Compound & Space group & System & Method & Remark & Result \\
\hline
C5H3Cl2N & Fmm2 & - & evGW@r2SCAN & - & calculated smallest direct gap 7.461 eV \\
HgBe2CdS4 & I-42m & - & DD-RSH-CAM & - & calculated smallest direct gap 2.964 eV \\
Ga6InAs7 & R3m & biaxially strained by -2.4% in the (0001) plane & HSE06 & - & calculated smallest direct gap 1.014 eV \\
CaSrRb2AsP & Pm & +3% strain along [100], no Poisson relaxation & PBE0 & - & calculated smallest direct gap 2.502 eV \\
Cu2GeSSe2 & Cmc21 & shear strain of +2.25% between the [100] and [010] directions & r2SCAN0 & - & calculated smallest direct gap 1.967 eV \\
double perovskite strontium aluminum tantalate & Fm-3m & - & SCAN & - & calculated smallest direct gap 4.183 eV \\
Ti2N2S & Cmc21 & -1% uniaxial strain parallel to [001] & GW (G0W0 from r2SCAN) & - & calculated smallest direct gap 2.750 eV \\
MoLi3O3H3 & R3 & - & HSE06 & - & calculated smallest direct gap 4.287 eV \\
ZnMgSe2 & R3m & biaxially strained by +0.8% in the (10-10) plane & GW (G0W0 from PBEsol) & - & calculated smallest direct gap 2.615 eV \\
C12H10Cl2HgN2O4 & P-1 & - & rVV10 & - & calculated smallest direct gap 2.050 eV \\
PtSCl2 & P-1 & -1.2% biaxial strain in the (100) plane & rev-vdW-DF2 & - & calculated smallest direct gap 1.719 eV \\
C10H9IN2O & P-1 & - & HSE06+D3 & - & calculated smallest direct gap 3.990 eV \\
Ba2TlO3F & P4/nmm & - & HSE06 & - & calculated smallest direct gap 2.759 eV \\
Hf2CaSrO6 & Pmn21 & - & TM & - & calculated smallest direct gap 4.493 eV \\
AgRb2Fr3SbP & R3m & in the Fr3K2AgSbP lattice & HSE06 & - & calculated smallest direct gap 1.715 eV \\
Cd2Pb2S3Te & Amm2 & - & HSE12 & - & calculated smallest direct gap 1.888 eV \\
K2NiF4-type Ca2GeO4 & I4/mmm & +1% uniaxial strain along [110] & HSE06 & - & calculated smallest direct gap 5.580 eV; strain energy E_s 0.716 meV per atom; stress along the uniaxial loading direction (positive for tension) 2.178 GPa \\
SnGeSi4 & Cm & - & SCAN & - & calculated smallest direct gap 0.843 eV \\
PbGe3Te4 & Pm & - & evGW0@r2SCAN & doubtful: the cells may differ in a second way, such as a distortion that only some of them made, so their differences needn't come from the stated change & calculated smallest direct gap 0.953 eV; median photon energy of the optical transitions 2.330 eV \\
YAlGeO5 & Pbam & - & vdW-DF2 & - & calculated smallest direct gap 4.099 eV \\
HfSn2F8 & C2/m & - & evGW0@r2SCAN & - & calculated smallest direct gap 6.841 eV \\
Ge3Sn2SeTe4 & Imm2 & biaxially strained by +3% in the (001) plane & LDA & doubtful: the gap is so narrow that the bands may be crossed or inverted & calculated smallest direct gap 0.072 eV \\
indium vanadate-V & - & biaxially strained by +2.4% in the (001) plane & HSE06 & - & calculated smallest direct gap 3.010 eV \\
wolframite-type scandium tantalate & - & +1.2% uniaxial strain parallel to [010] & PBEsol & - & calculated smallest direct gap 4.057 eV \\